First-principles data

Task: estimate the HSE06 hybrid DFT result for trigonal NbPtSTe₃ [P3m1] (remark: doubtful: it includes the strain energy of another functional's geometry).
Answer: E_f -0.55 eV/atom

Q: What does HSE06 hybrid DFT give for Mg2Hg2SSe3 [R3m] (+0.75% uniaxial strain along [1-100])?
A: The atomic volume is 27.0 Å³/atom.

Task: estimate the EAM (force field) result for orthorhombic Co₂PtNi [Amm2] (remark: without LO-TO splitting).
Answer: highest Γ-point phonon frequency 299 cm-1

Task: estimate the r2SCAN meta-GGA result for cubic K₂LiAlH₆ [Fm3̄m].
Answer: strong-absorption onset (α = 10 μm⁻¹) 5.676 eV, reflectance at 589 nm 9.184 %, index of refraction at 589 nm 1.870, extinction coefficient at 589 nm 0.000, index of refraction at 193 nm 2.814 and extinction coefficient at 193 nm 1.664